Computed values

Al₆Te₃SeS₂, freestanding sheet
functional: MACE-MPA-0 (machine-learned potential)
remark: doubtful: the cell and its end members may not have kept one structure
energy of mixing from Al2TeSe and Al2TeS as such sheets: -2.620 meV/atom

Al₆Te₃Se₂S, freestanding sheet
functional: WC
remark: doubtful: the cell and its end members may not have kept one structure
energy of mixing from Al2TeSe and Al2TeS as such sheets: -2.083 meV/atom

Al₄Te₂SeS, freestanding sheet
functional: optB86b-vdW
remark: doubtful: it includes the strain energy of another functional's geometry
energy of mixing from Al2TeSe and Al2TeS as such sheets: -0.841 meV/atom